Relaxed structures from a DFT study of the ligand transfer F* + AlF(CH3)2 → CH3* + AlF2(CH3), which hands CH3 to a top Zn atom (originally bonded to 4 F and 1 O) on fluorinated wurtzite ZnO(10-10), with 11.9 F per nm²

They can include metastable forms and reference structures, such as a clean host or a free molecule. Learned potentials proposed many of the starting structures, and made any amorphous part.

A slab (CF31H3O48Zn64), relaxed in r2SCAN+rVV10 with the first 72 atoms held:
147
Lattice="12.232 0 0 -5.4269 10.9622 0 0 0 30" pbc="T T F"
F 7.604 2.604 6
F 3.189 5.344 6
F -1.225 8.085 6
F 6.592 10.825 6
F 5.708 0.108 6.566
F 1.293 2.848 6.566
F 9.11 5.589 6.566
F 4.696 8.329 6.566
Zn 0.763 1.065 7.164
Zn 8.58 3.806 7.164
Zn 4.166 6.546 7.164
Zn -0.249 9.287 7.164
Zn 6.806 1.475 7.353
Zn 2.391 4.216 7.353
Zn -2.023 6.957 7.353
Zn 5.794 9.697 7.353
O 2.419 0.333 7.753
O 10.237 3.073 7.753
O 5.822 5.814 7.753
O 1.407 8.554 7.753
F 8.484 0.379 7.923
F 4.069 3.119 7.923
F -0.345 5.86 7.923
F 7.472 8.6 7.923
O 11.643 0.29 8.563
Zn 10.093 1.431 8.645
O 7.228 3.031 8.563
Zn 5.678 4.171 8.645
O 2.813 5.771 8.563
Zn 1.264 6.912 8.645
O -1.601 8.512 8.563
Zn -3.151 9.652 8.645
Zn 3.641 1.34 8.679
Zn -0.774 4.081 8.679
Zn 7.043 6.822 8.679
Zn 2.629 9.562 8.679
F 5.519 0.695 8.988
F 1.105 3.436 8.988
F 8.922 6.176 8.988
F 4.507 8.917 8.988
Zn 12.2 0.006 10.413
Zn 7.785 2.747 10.413
Zn 3.371 5.487 10.413
Zn -1.044 8.228 10.413
O 9.46 1.704 10.505
O 5.045 4.444 10.505
O 0.63 7.185 10.505
O -3.784 9.925 10.505
O 3.331 1.725 10.573
O -1.083 4.466 10.573
O 6.734 7.206 10.573
O 2.319 9.947 10.573
Zn 6.114 0.017 10.766
Zn 1.699 2.757 10.766
Zn -2.716 5.498 10.766
Zn 5.102 8.238 10.766
Zn 9.171 0.023 11.44
Zn 10.832 2.724 11.447
Zn 4.756 2.763 11.44
Zn 0.342 5.504 11.44
Zn 6.417 5.465 11.447
Zn -4.073 8.244 11.44
Zn 2.002 8.205 11.447
Zn -2.412 10.946 11.447
O 0.27 1.677 11.48
O 6.446 1.766 11.519
O 8.087 4.417 11.48
O 2.031 4.507 11.519
O -2.384 7.247 11.519
O 3.673 7.158 11.48
O -0.742 9.898 11.48
O 5.433 9.988 11.519
O 2.478 0.297 13.342
O 8.668 0.391 13.305
Zn 0.794 1.331 13.349
O 10.303 3.038 13.341
O 4.25 3.126 13.308
Zn 8.62 4.071 13.348
O 5.888 5.778 13.342
O -0.167 5.87 13.303
Zn 4.204 6.811 13.346
O 1.47 8.521 13.339
O 7.646 8.606 13.31
Zn -0.217 9.549 13.348
Zn 6.986 1.404 13.375
Zn 2.571 4.145 13.373
Zn -1.844 6.889 13.377
Zn 5.968 9.627 13.38
Zn 3.912 1.377 14.056
Zn -0.503 4.125 14.064
Zn 7.322 6.856 14.065
Zn 2.899 9.604 14.052
O 5.549 0.34 14.216
O 1.136 3.083 14.216
O 8.957 5.819 14.223
O 4.531 8.561 14.226
O 11.674 0.333 14.335
O 7.271 3.069 14.334
O 2.851 5.812 14.329
O -1.573 8.559 14.333
Zn 9.998 1.373 14.419
Zn 5.595 4.103 14.405
Zn 1.17 6.846 14.41
Zn -3.25 9.591 14.416
F 3.316 2.053 15.836
F -1.078 4.773 15.844
F 6.702 7.525 15.84
F 2.322 10.324 15.821
Zn 1.426 2.721 16.112
Zn 9.295 5.431 16.118
Zn 4.809 8.18 16.124
Zn 0.431 10.918 16.112
Zn 0.074 0.062 16.188
Zn 7.905 2.798 16.188
Zn 3.501 5.52 16.167
O 0.618 7.139 16.247
Zn -0.927 8.278 16.182
O 9.46 1.663 16.272
O 5.048 4.382 16.255
O -3.808 9.875 16.265
F 6.291 1.733 16.89
F 1.896 4.475 16.911
F -2.545 7.221 16.885
F 5.275 9.948 16.886
O 0.242 1.703 17.079
O 8.062 4.448 17.068
O 3.633 7.148 17.09
O -0.788 9.929 17.065
Zn 9.033 0.085 17.467
Zn 4.616 2.828 17.456
Zn 8.009 8.311 17.455
Zn 10.816 2.453 17.648
Zn 6.396 5.168 17.641
Zn 0.319 5.665 17.603
Zn -2.452 10.656 17.64
Zn 1.952 7.772 17.727
F 2.54 9.626 18.217
F 3.524 1.466 18.265
F -0.82 4.224 18.262
F 6.928 6.944 18.268
F 9.85 1.221 18.812
F 5.408 3.971 18.812
F -3.387 9.42 18.814
C 0.917 6.752 19.314
H -0.126 6.82 19.64
H 1.347 7.672 19.746
H 1.407 5.941 19.855
